- Os in P63/mmc, free-standing 0.86 nm thick (0001) film, 4 ML, T = 300 K, I ∥ [11-20]: r²SCAN (remark: not checked against measurements) ballistic Landauer conductance per unit width at μ − EF = -0.2 eV 16.9 G₀/nm, ballistic Landauer conductance per unit width at μ − EF = -0.1 eV 16.2 G₀/nm, ballistic Landauer conductance per unit width at μ − EF = +0.1 eV 16.4 G₀/nm, ballistic Landauer conductance per unit width at μ − EF = +0.2 eV 18.0 G₀/nm
- NTa in P-6m2, free-standing 1.78 nm thick (10-10) film, asymmetric slab of 14 atomic layers, Ta-terminated top surface, T = 300 K, transport along [1-210]: r²SCAN (remark: not checked against measurements) ballistic conductance per unit width G/W 9.54 G₀/nm, Sharvin conductance per unit cross section GSh/A 0.415 ×10¹⁵ S/m², (G_bal/A)/(G_bal/A)_bulk 11.6, σ/σ_bulk in the constant relaxation time approximation with τ = τ_bulk 11.6
- Al in Fm-3m, free-standing 1.13 nm thick (110) film, 8 ML, T = 300 K, I ∥ [001]: r²SCAN (remark: not checked against measurements) ballistic Landauer conductance per unit width at μ − EF = -0.2 eV 18.1 G₀/nm, ballistic Landauer conductance per unit width at μ − EF = -0.1 eV 18.6 G₀/nm, ballistic Landauer conductance per unit width at μ − EF = +0.1 eV 18.4 G₀/nm, ballistic Landauer conductance per unit width at μ − EF = +0.2 eV 18.1 G₀/nm
- AlRh in Pm-3m, free-standing 0.63 nm thick (110) film, thickness: 3 atomic layers, top-side adsorbate: ordered Cl at 8 atoms/nm², temperature: 300 K, transport direction: [001]: RPBE on rescaled r2SCAN geometries (remark: not checked against measurements; the adsorbed atoms are so close that they probably repel and overlap) ballistic Landauer conductance per unit width at μ − EF = -0.2 eV 5.22 G₀/nm, ballistic Landauer conductance per unit width at μ − EF = -0.1 eV 5.42 G₀/nm, ballistic Landauer conductance per unit width at μ − EF = +0.1 eV 5.90 G₀/nm, ballistic Landauer conductance per unit width at μ − EF = +0.2 eV 5.60 G₀/nm
- Rh in Fm-3m, free-standing 1.1 nm thick (111) film, thickness: 5 atomic layers, top-side adsorbate: ordered N at 8 atoms/nm², temperature: 300 K, transport direction: [10-1]: RPBE on rescaled r2SCAN geometries (remark: not checked against measurements; functionals differ widely on its moments) ballistic conductance per unit width G/W 21.8 G₀/nm, Sharvin conductance per unit cross section GSh/A 1.52 ×10¹⁵ S/m², (G_bal/A)/(G_bal/A)_bulk 0.673, σ/σ_bulk in the constant relaxation time approximation with τ = τ_bulk 0.428, ballistic conductance normalized to the clean-film value in the same crystallographic direction 0.835
- MoSi2 in I4/mmm, free-standing 1.81 nm thick (110) film, 8 ML, T = 300 K, I ∥ [1-10]: PBEsol + non-self-consistent spin-orbit coupling on rescaled r2SCAN geometries (remark: not checked against measurements) ballistic Landauer conductance per unit width at μ − EF = -0.2 eV 5.02 G₀/nm, ballistic Landauer conductance per unit width at μ − EF = -0.1 eV 4.05 G₀/nm, ballistic Landauer conductance per unit width at μ − EF = +0.1 eV 9.24 G₀/nm, ballistic Landauer conductance per unit width at μ − EF = +0.2 eV 9.85 G₀/nm
- Cu in Fm-3m, free-standing 0.72 nm thick (100) film, 4 atomic layers, with 7.8 H atoms/nm² adsorbed in an ordered layer on the top face, 300 K, current along [011]: r²SCAN (remark: not checked against measurements) ballistic Landauer conductance per unit width at μ − EF = -0.2 eV 6.60 G₀/nm, ballistic Landauer conductance per unit width at μ − EF = -0.1 eV 5.72 G₀/nm, ballistic Landauer conductance per unit width at μ − EF = +0.1 eV 6.48 G₀/nm, ballistic Landauer conductance per unit width at μ − EF = +0.2 eV 5.84 G₀/nm
- NiSi in Pnma, free-standing 1.67 nm thick (001) film, 24-atomic-layer slab, both surfaces Si-terminated, unrelaxed spacing of 0.59 Å to the subsurface Ni layer, T = 300 K, transport along [100]: RPBE on rescaled r2SCAN geometries (remark: not checked against measurements; a slightly lower magnetic state may exist) ballistic conductance per unit width G/W 10.5 G₀/nm, Sharvin conductance per unit cross section GSh/A 0.480 ×10¹⁵ S/m², (G_bal/A)/(G_bal/A)_bulk 0.753, σ/σ_bulk in the constant relaxation time approximation with τ = τ_bulk 0.562
- Si2Ti in Fddd, free-standing 1.24 nm thick (010) film, a < b < c, 18 atomic layers thick, both surfaces Si-terminated, cut 0.72 Å above the next Ti plane, T = 300 K, transport along [100]: PBEsol on rescaled r2SCAN geometries (remark: not checked against measurements) ballistic Landauer conductance per unit width at μ − EF = -0.2 eV 10.0 G₀/nm, ballistic Landauer conductance per unit width at μ − EF = -0.1 eV 9.74 G₀/nm, ballistic Landauer conductance per unit width at μ − EF = +0.1 eV 8.41 G₀/nm, ballistic Landauer conductance per unit width at μ − EF = +0.2 eV 6.66 G₀/nm
- AlRu in Pm-3m, free-standing 1.9 nm thick (110) film, thickness: 9 atomic layers, top-side adsorbate: ordered O at 7.9 atoms/nm², temperature: 300 K, transport direction: [1-10]: RPBE on rescaled r2SCAN geometries (remark: not checked against measurements; functionals differ widely on its moments) ballistic conductance per unit width G/W 19.4 G₀/nm, Sharvin conductance per unit cross section GSh/A 0.782 ×10¹⁵ S/m², (G_bal/A)/(G_bal/A)_bulk 0.589, σ/σ_bulk in the constant relaxation time approximation with τ = τ_bulk 0.450, ballistic conductance normalized to the clean-film value in the same crystallographic direction 0.850
- Mo in Im-3m, free-standing 0.73 nm thick (111) film, thickness: 8 atomic layers, top-side adsorbate: ordered Cl at 5.8 atoms/nm², temperature: 300 K, transport direction: [1-21]: PBEsol on rescaled r2SCAN geometries (remark: not checked against measurements) ballistic Landauer conductance per unit width at μ − EF = -0.2 eV 5.73 G₀/nm, ballistic Landauer conductance per unit width at μ − EF = -0.1 eV 6.05 G₀/nm, ballistic Landauer conductance per unit width at μ − EF = +0.1 eV 5.09 G₀/nm, ballistic Landauer conductance per unit width at μ − EF = +0.2 eV 3.20 G₀/nm
- Ir in Fm-3m, free-standing 1.16 nm thick (100) film, thickness: 6 atomic layers, top-side adsorbate: ordered Cl at 6.7 atoms/nm², temperature: 300 K, transport direction: [001]: PBEsol on rescaled r2SCAN geometries (remark: not checked against measurements) ballistic Landauer conductance per unit width at μ − EF = -0.2 eV 21.7 G₀/nm, ballistic Landauer conductance per unit width at μ − EF = -0.1 eV 20.2 G₀/nm, ballistic Landauer conductance per unit width at μ − EF = +0.1 eV 19.4 G₀/nm, ballistic Landauer conductance per unit width at μ − EF = +0.2 eV 19.1 G₀/nm
- Au in Fm-3m, free-standing 0.95 nm thick (111) film, 4 atomic layers, 300 K, current along [10-1]: PBEsol on rescaled r2SCAN geometries (remark: not checked against measurements) ballistic Landauer conductance per unit width at μ − EF = -0.2 eV 11.5 G₀/nm, ballistic Landauer conductance per unit width at μ − EF = -0.1 eV 11.6 G₀/nm, ballistic Landauer conductance per unit width at μ − EF = +0.1 eV 11.8 G₀/nm, ballistic Landauer conductance per unit width at μ − EF = +0.2 eV 11.9 G₀/nm
- NiSi2 in Fm-3m, free-standing 0.62 nm thick (111) film, 6 atomic layers thick, terminated on each side by Si 0.78 Å above the next Ni plane before relaxation, ordered top-side H adsorption at 8×10¹⁴ atoms/cm², [10-1] transport at 300 K: PBEsol on rescaled r2SCAN geometries (remark: not checked against measurements) ballistic conductance per unit width G/W 4.93 G₀/nm, Sharvin conductance per unit cross section GSh/A 0.614 ×10¹⁵ S/m², (G_bal/A)/(G_bal/A)_bulk 1.05, σ/σ_bulk in the constant relaxation time approximation with τ = τ_bulk 0.793, relative contribution of the majority spin channel to the total ballistic conductance 40 %
- Al3Sc in Pm-3m, free-standing 1.89 nm thick (111) film, 8 ML, T = 300 K, I ∥ [1-21]: PBEsol on rescaled r2SCAN geometries (remark: not checked against measurements) ballistic Landauer conductance per unit width at μ − EF = -0.2 eV 10.8 G₀/nm, ballistic Landauer conductance per unit width at μ − EF = -0.1 eV 10.8 G₀/nm, ballistic Landauer conductance per unit width at μ − EF = +0.1 eV 8.49 G₀/nm, ballistic Landauer conductance per unit width at μ − EF = +0.2 eV 9.22 G₀/nm
- NZr in Fm-3m, free-standing 1.19 nm thick (111) film, 9 atomic layers, Zr-terminated on both sides, T = 300 K, transport along [1-21]: r²SCAN (remark: not checked against measurements; magnetic here, unlike the bulk, perhaps spuriously) ballistic conductance per unit width G/W 8.58 G₀/nm, Sharvin conductance per unit cross section GSh/A 0.558 ×10¹⁵ S/m², (G_bal/A)/(G_bal/A)_bulk 0.493, σ/σ_bulk in the constant relaxation time approximation with τ = τ_bulk 0.213, relative contribution of the majority spin channel to the total ballistic conductance 36 %